Simulation summary

According to GLLB-SC, SbInF6 (space group R-3) has a calculated minimum direct band gap of 5.383 eV. At the HISS level, CH3N3O2Se (space group P-1) (+1.6% biaxial strain in the (010) plane) shows a calculated minimum direct band gap of 5.922 eV and a directionally averaged hole effective mass (harmonic mean) of 3.893 m₀.